Calculations on an In substitutional on vanadium (In_V) in MnV (Pm-3m, #221) (1 in every 16 substituted) with LDA yield a density of states within about 0.4 eV of the Fermi level of 0.591 states/eV per atom.
With r²SCAN, we obtain for a Pd substitutional on Cu (Pd_Cu) in BaCu2As2 (I4/mmm, #139) (1 in every 10 substituted) a density of states within about 0.4 eV of the Fermi level of 0.454 states/eV per atom.
Calculations on I substituting for Se (site 6 of 7) in Ta2W2Se7Te (P1) (1 in 14) with PBE+D3(BJ) yield a density of states within about 0.4 eV of the Fermi level of 0.394 states/eV per atom.
With r²SCAN, we obtain for a neutral Sn vacancy in SnGe (Pmma) (32-atom cell) a density of states within about 0.4 eV of the Fermi level of 0.213 states/eV per atom.
Calculations on neutral antisite Ti on the Zr sublattice (Ti_Zr) (site 1 of 3) in HfZr3Ti2N6 (Cm, #8) (periodic cell with 36 atoms) with PBEsol yield a density of states within about 0.4 eV of the Fermi level of 0.393 states/eV per atom.
Calculations on a Mo substitutional on Hf (Mo_Hf) in HfZr3CN3 (Pmmm, #47) (1 in every 4 substituted) with revPBE yield a density of states within about 0.4 eV of the Fermi level of 0.270 states/eV per atom.
Calculations on a Te substitutional on Se (Te_Se) in cubic cobalt diselenide (with 6.25% tellurium) with PBE yield a density of states within about 0.4 eV of the Fermi level of 0.556 states/eV per atom, a spin polarisation near the Fermi level of 15.86 %, a net spin moment of the cell of 6.672 μB and a largest spin moment on one atom of 0.894 μB.
With r²SCAN, we obtain for Ge substituting for Al (site 2 of 5) in NbWAl10 (P312) (1 in 30) (remark: doubtful: the average over energy may be far from the value at the Fermi level itself, and can even change the other way) a density of states within about 0.4 eV of the Fermi level of 0.228 states/eV per atom.
With PBE, we obtain for Cs3VCr2F12 (Amm2) a density of states within about 0.4 eV of the Fermi level of 0.219 states/eV per atom, a spin polarisation near the Fermi level of 100 % and a largest spin moment on one atom of 2.765 μB.
Calculations on Sc substituting for Nb (site 1 of 2) in Ta3Nb2VC3 (P3m1) (1 in 8) with PBE yield a density of states within about 0.4 eV of the Fermi level of 0.472 states/eV per atom.
Calculations on a neutral Ga-on-Ag antisite in AgGaSn2O6 (R3) (40-atom cell) with r²SCAN (remark: doubtful: the average over energy may be far from the value at the Fermi level itself, and can even change the other way) yield a density of states within about 0.4 eV of the Fermi level of 0.062 states/eV per atom.
Calculations on Co3NiSi8 (Pm-3m) with LDA (VWN) yield a density of states within about 0.4 eV of the Fermi level of 0.268 states/eV per atom.